GLLB-SC gives As1 Ca1 Mg1 Sb1 Sr1 [Cmc2_1, orthorhombic] an electron effective mass m* of 0.34 m₀.
LAK gives Al1 O3 Sn1 [P-31m, trigonal] an electron effective mass m* of 0.37 m₀.
rSCAN predicts that B1 Na1 O2 [I-42d, tetragonal] has an electron effective mass m* of 0.55 m₀.
r2SCAN+SOC gives H6 Na2 Sn1 [Fm-3m, cubic] an electron effective mass m* of 0.33 m₀.
r2SCAN+rVV10 predicts that Mo2 S7 Se1 W2 [P1, triclinic] has an electron effective mass m* of 0.75 m₀.
r²SCAN gives F1 O3 Te1 Tl1 [P2_1/m, monoclinic] an electron effective mass m* of 0.65 m₀.
r²SCAN gives Pb1 Se2 Te3 Zn4 [R3m, rhombohedral] an electron effective mass m* of 0.77 m₀.
DFT-LDA predicts that ScTaO4 [P21/c] has an electron effective mass m* of 0.63 m₀.